1. amorphous oxide of Ga and Zn in the atomic ratio 2:1, Ga atom (bonded to 4 O; 3.63 Å from the defect) at an O vacancy (charge 0; the missing O was bonded to 2 Ga and 1 Zn; nearest metals Ga at 1.4 Å, Ga at 1.7 Å, Zn at 2.3 Å, Ga at 3.1 Å and Ga at 3.1 Å): HSE06 on r2SCAN geometries (remark: such values missed their lab check; a learned potential made the glass) quadrupole coupling C_Q of ⁷¹Ga -18.0 MHz
2. amorphous InGaZnO_x (In/Ga/Zn molar ratio 3/2/1), Ga atom (bonded to 4 O; 3.89 Å from the defect) at interstitial H (charge -1; as H on metal; nearest metals In at 1.8 Å, In at 2.2 Å, Ga at 3.0 Å, Zn at 3.6 Å and In at 3.7 Å): LAK on r2SCAN geometries (remark: such values missed their lab check; a learned potential made the glass; usually not the lowest form at this charge; includes a lasting rearrangement of the glass) quadrupole coupling C_Q of ⁷¹Ga 23.6 MHz
3. amorphous oxide of In and Ga in the atomic ratio 1:5, Ga atom (bonded to 4 O at 1.84 to 1.90 Å) (the lower in coupling of 2 such), melt-quench model no. 5, without defects: HSE06 on r2SCAN geometries (remark: such values missed their lab check; a learned potential made the glass) quadrupole coupling C_Q of ⁷¹Ga -17.8 MHz
4. amorphous InGaZnO_x (In/Ga/Zn molar ratio 5/1/6), Ga atom (bonded to 4 O; 2.68 Å from the defect) at interstitial H (charge -1; as a hydroxyl; nearest metals In at 2.6 Å, In at 2.6 Å, In at 2.6 Å, Ga at 2.7 Å and Zn at 2.9 Å): r2SCAN (remark: such values missed their lab check; a learned potential made the glass; it may ionize in a larger cell; metals trap two of the electrons, and in HSE06 such forms are almost never as stable as charge +1; includes a lasting rearrangement of the glass) quadrupole coupling C_Q of ⁷¹Ga 20.3 MHz, field-gradient asymmetry η 0.74
5. amorphous InGaZnO_x (In/Ga/Zn molar ratio 2/3/1), Ga atom (bonded to 5 O at 1.84 to 2.27 Å), melt-quench model no. 8, without defects: HSE06 on r2SCAN geometries (remark: such values missed their lab check; a learned potential made the glass) quadrupole coupling C_Q of ⁷¹Ga 18.0 MHz
6. amorphous oxide of Ga and Zn in the atomic ratio 1:1, Ga atom (bonded to 4 O; 3.02 Å from the defect) at interstitial H (charge +1; as a hydroxyl; nearest metals Zn at 2.4 Å, Zn at 2.4 Å, Zn at 2.4 Å, Zn at 2.7 Å and Ga at 2.7 Å): LAK on r2SCAN geometries (remark: such values missed their lab check; a learned potential made the glass) quadrupole coupling C_Q of ⁷¹Ga -15.8 MHz
7. amorphous In-Ga oxide (In:Ga = 1:1), Ga atom (bonded to 4 O; 3.30 Å from the defect) at interstitial H (charge -1; as a hydroxyl; nearest metals In at 2.4 Å, Ga at 2.6 Å, In at 2.8 Å, Ga at 3.1 Å and Ga at 3.3 Å): r2SCAN (remark: such values missed their lab check; a learned potential made the glass; metals trap two of the electrons, and in HSE06 such forms are almost never as stable as charge +1) quadrupole coupling C_Q of ⁷¹Ga 21.3 MHz, field-gradient asymmetry η 0.46
8. amorphous oxide of In and Ga in the atomic ratio 3:1, Ga atom (bonded to 5 O at 1.86 to 2.17 Å), melt-quench model no. 8, without defects: r2SCAN (remark: such values missed their lab check; a learned potential made the glass) quadrupole coupling C_Q of ⁷¹Ga 17.8 MHz, field-gradient asymmetry η 0.85
9. amorphous InGaZnO_x (In/Ga/Zn molar ratio 1/4/1), Ga atom (bonded to 4 O at 1.81 to 1.91 Å), melt-quench model no. 5, without defects: HSE06 on r2SCAN geometries (remark: such values missed their lab check; a learned potential made the glass) quadrupole coupling C_Q of ⁷¹Ga 19.8 MHz
10. amorphous oxide of Ga and Zn in the atomic ratio 5:1, Ga atom (bonded to 4 O; to 5 O without the defect; 3.76 Å from the defect) at an O vacancy holding two H (charge 0; as two H on metals; the missing O was bonded to 3 Ga; nearest metals Ga at 1.7 Å, Ga at 1.9 Å, Ga at 2.0 Å, Ga at 3.2 Å and Zn at 3.2 Å): r2SCAN (remark: such values missed their lab check; a learned potential made the glass; includes a lasting rearrangement of the glass) quadrupole coupling C_Q of ⁷¹Ga 13.1 MHz, field-gradient asymmetry η 0.74
11. amorphous In-Ga-Zn oxide (In:Ga:Zn = 1:3:2), Ga atom (bonded to 5 O at 1.89 to 2.08 Å), defect-free, quenched sample 8: r2SCAN (remark: such values missed their lab check; a learned potential made the glass) quadrupole coupling C_Q of ⁷¹Ga 11.0 MHz, field-gradient asymmetry η 0.88
12. amorphous InGaZnO_x (In/Ga/Zn molar ratio 2/1/3), Ga atom (bonded to 4 O; 3.03 Å from the defect) at an O vacancy (charge 0; the missing O was bonded to 2 In and 1 Zn; nearest metals Zn at 1.3 Å, In at 2.1 Å, In at 2.2 Å, Ga at 2.9 Å and Ga at 3.0 Å): LAK on r2SCAN geometries (remark: such values missed their lab check; a learned potential made the glass; the sign means little, as η is near 1) quadrupole coupling C_Q of ⁷¹Ga 9.6 MHz